Calculated properties

According to r2SCAN, orthorhombic Ru2MgO5 (Pmn21) has a largest atomic moment of 0.95 μB, a magnetisation of 0.00 T and a size of the spin polarisation at Fermi level of 0.00 %. According to HSE06 fit to orders, Monte Carlo, orthorhombic Fe2O3 (Pmma) (couplings: orders-hse06, transition: Néel, kelvin: 300) (remark: classical, and 1120 K with the quantum factor) has a Néel temperature by the fit to orders in HSE06 of 799 K. In experiments on Fe2O3 (α, hematite, corundum structure, R-3c), the Néel temperature is 955 K (Mössbauer spectrometry). According to r2SCAN, Ni2Th7N5 (Cmmm) has a density of 11.74 g/cm³, an energy above competing phases of 35 meV/atom, a cohesive energy of 6.66 eV/atom and a states at Fermi level of 0.62 per eV per atom. At the r2SCAN level, trigonal Fe8Nb3Sc (P-3m1) shows a net magnetic moment of 1.38 μB/atom. According to r²SCAN+rVV10, monoclinic Sc2BiF3 (P2/m) has a volume of 19.4 Å³/atom. According to r2SCAN, the (01-12) surface plane of rhombohedral TaHf3Sb4 (R3) has a surface energy of 1.16 J/m2. At the r2SCAN level, monoclinic Mg18Pb11O40 (C2/m) shows a shear modulus of 49 GPa and a Young's modulus of 130 GPa. According to r2SCAN, monoclinic TaCu3O4 (C2/c) has a density of 6.96 g/cm³, an energy above competing phases of 43 meV/atom and a cohesive energy of 5.47 eV/atom. According to r2SCAN, W2RuSi3 (P21) has a formation energy of -0.31 eV/atom. At the PBE0 level, Sr2CuTaO6 (R-3) shows a volume of 12.1 Å³/atom. At the r2SCAN level, Ge3WN6 (Cm) shows a volume of 10.8 Å³/atom. At the r²SCAN+rVV10 level, cubic TlCs2Sb (Fm-3m) shows a formation energy of -0.24 eV/atom. At the r2SCAN level, monoclinic V3NaO6 (P21/c) shows a largest atomic moment of 1.19 μB, a magnetisation of 0.45 T and a lead of parallel spins over the best other order of 14 meV per magnetic atom. At the r2SCAN level, tetragonal IrFe (I41/amd) shows a largest atomic moment of 3.05 μB, a magnetisation of 0.00 T, a size of the spin polarisation at Fermi level of 0.00 % and a lead of parallel spins over the best other order of -62 meV per magnetic atom. According to r²SCAN+rVV10, the (112) surface plane of orthorhombic Ba5Sb4 (Cmce) has a surface energy of 0.65 J/m2. According to r2SCAN, MoNi2Cu (Pmmn) (remark: the magnetic order is undecided) has a net magnetic moment of 0.12 μB/atom.